Simulation summary

When the (11-20) Co2NiRu surface in R3m (3.8 Å slab) is calculated with HSE06 hybrid DFT (remark: doubtful: the run may have ended in a false, metastable or unconverged electronic or spin state), the work function Φ is 4.09 eV.

We ran r2SCAN meta-GGA on the (10-10) AlAu5 surface in P-62m (8.6 Å slab) (remark: doubtful: it includes the strain energy of another functional's geometry) and found that its specific surface energy is 0.96 J m⁻².

When neutral antisite magnesium on the iridium sublattice (Mg_{Ir}) in Ir4MgY in F-43m (24-atom simulation cell, with respect to the elemental phases) is calculated with r²SCAN+SOC, the energy of formation is 0.07 eV.

We ran HSE06 hybrid DFT on the (110) surface of Pb3Sn2Se2Te3 in C2/m (8.3 Å film) and found that its calculated Eg is 1.19 eV.

We ran r2SCAN meta-GGA on NiPd2Se4 in Imma and found that its length of lattice vector a is 7.203 Å, its lattice parameter b is 7.418 Å and its lattice parameter c is 10.38 Å.

We ran r2SCAN meta-GGA on the (10-10) Cs2I6U surface in P-3m1 (7.1 Å slab) and found that its magnetization M is 0.22 μB per atom.

When CaCl4S2Sr3 in Pm is calculated with r²SCAN+D3(BJ), the E_form is -2.71 eV per atom.

We ran r2SCAN meta-GGA on As3B5Sb2 in C2 and found that its electron band mass is 0.29 mₑ.

When the (11-20) Li2NbSe4V surface in P-6m2 (5.1 Å slab) is calculated with HSE06 hybrid DFT, the ionization energy is 4.66 eV.

When the (101) surface of Y2SiSe in I41/amd (10.3 Å film) is calculated with r2SCAN meta-GGA, the specific surface energy is 0.96 J m⁻².

We ran optPBE-vdW on La2Pt3Sn4Zn in P-4m2 and found that its mean atomic volume is 23.5 A^3/atom.

When Zr substituting for Sr in tetragonal SrTiO3 in I4/mcm (1 in 8) is calculated with r²SCAN+D3(BJ) (remark: doubtful), the ΔE_sub is 2.46 eV.

When iron on the titanium site (Fe_{Ti}) in NTiZr3 in R-3m (1 out of 7) is calculated with r2SCAN meta-GGA (remark: doubtful: the cells may be in different spin or electronic states, so their differences needn't come from the stated change), the DOS near EF (about ±0.4 eV) is 0.808 states/eV per atom and the net spin magnetic moment per cell is 7.88 Bohr magnetons.

When I4SeTl2 in I4/mmm is calculated with DFT-LDA, the direction-averaged hole mass mh (harmonic mean) is 0.841 mₑ.

We ran HSEsol on mercury on the aluminum site (Hg_{Al}) (3-fold site) in Al5SnSr5 in P-6m2 (1 out of 20) and found that its DOS near EF (about ±0.4 eV) is 0.326 states/eV per atom.

We ran DFT (PBEsol) on Cr3GaSe8Zn2 in R-3m (remark: not the ground state) and found that its maximum atom-resolved spin moment is 2.856 Bohr magnetons.

We ran r2SCAN meta-GGA on hafnium on the lutetium site (Hf_{Lu}) in fergusonite lutetium orthotantalate in C2/c (1 out of 4) (remark: doubtful: differences from other cells or methods may come from unequal k-meshes, smearings or other settings) and found that its maximum atom-resolved spin moment is 0.375 Bohr magnetons.

When cobalt on the tin site (Co_{Sn}) in NaCl-type tin(II) selenide (1 out of 16) is calculated with r2SCAN meta-GGA (remark: doubtful: the cells may differ in a second way, such as a distortion that only some of them made, so their differences needn't come from the stated change), the ΔE_sub is 1.03 eV.

When RuCo2NiPtAl5 in Amm2 is calculated with r²SCAN+rVV10 (remark: doubtful: it includes the strain energy of another functional's geometry), the E_mix (ref. RuCo2Ni2Al5 and RuCo2Pt2Al5, both Amm2) is 16.95 meV/atom.

When Al8CoRu3Ta2Ti2 in Fmm2 is calculated with DFT (PBEsol), the mean atomic volume is 15.3 A^3/atom.

We ran DFT (PBEsol) on the (0001) MgPSn surface in R-3m (9.1 Å slab) and found that its ionization energy is 3.31 eV.

When the (110) CaCuGaLa surface in F-43m (10.2 Å slab) is calculated with DFT-LDA, the calculated Eg is 0.00 eV.

We ran DFT (PBEsol) on the (100) surface of GeO2 in Pnma (9.7 Å film) and found that its ionization energy is 7.01 eV.

When the (010) surface of Li3TaO4 in C2/m (4.6 Å film) is calculated with r2SCAN meta-GGA, the EA is 4.68 eV.